Calculated properties

Task: estimate the WC result for YScTaNbO8 in C2 (remark: doubtful: it includes the strain energy of another functional's geometry).
Answer: mixing energy relative to Y2TaNbO8 and Sc2TaNbO8 in the C2 structure 11.34 meV per atom